First-principles data

Experiment gives undoped Sb2S3 (Pnma) a band gap of 1.78 eV (direct). When a substitutional Zn impurity at the Sb site (5-fold site) in stibnite Sb2S3 (1 out of 16) is calculated with rVV10, the calculated largest E_g near the Fermi energy is 1.150 eV and the calculated highest occupied to lowest unoccupied eigenvalue gap is 0.000 eV.
When a (100) film of CsCdAs (about 9 Å thick (on the ordered crystal's own axes)) is calculated with GGA-PBEsol, the calculated lowest direct band-gap energy E_dir is 0.465 eV.
When Sr2GeTe4 (space group Ama2) is calculated with mTASK, the calculated largest E_g near the Fermi energy is 1.516 eV and the calculated highest occupied to lowest unoccupied eigenvalue gap is 1.516 eV.
We ran DFT-LDA on Ga5N2P2As (space group Imm2) and found that its calculated band-gap energy is 0.29 eV.
We ran r2SCAN meta-GGA on a substitutional Y impurity at the U site in U3As4 (space group I-43d) (1 out of 12) and found that its substitution energy is -1.04 eV.
We ran GGA-PBEsol on Ga4PdSr (space group Cmcm) and found that its mean atomic volume is 19.1 A^3/atom.
When In4Ag2PdLa (space group R-3m) is calculated with r2SCAN meta-GGA, the formation enthalpy is -0.38 eV per atom.
When a (10-10) film of LaScPd2Ga2 (about 12 Å thick) is calculated with HISS, the calculated band-gap energy is 0.00 eV.